Simulation summary

YUBi$_2$ [P4/mmm] / r2SCAN (remark: doubtful) / mixing enthalpy with respect to Fm$\bar{3}$m UBi and Fm$\bar{3}$m YBi 9.766 meV/atom